First-principles data

We ran rev-vdW-DF2 on a 5-atom Mg cluster on hydroxylated monoclinic HfO2(-111), with 2.3 terminal OH and 2.3 bridging OH per nm² (lowest-energy structure found, unreacted with the surface) (remark: the same calculation in r2SCAN+rVV10 missed its lab check) and found that its binding energy per atom against isolated adatoms (positive if bound) is 0.26 eV, its energy per atom relative to the bulk metal is 0.54 eV, its binding energy per atom against free atoms (positive if bound) is 0.83 eV and its energy to split into adsorbed clusters of 3 and 2 atoms is 0.33 eV.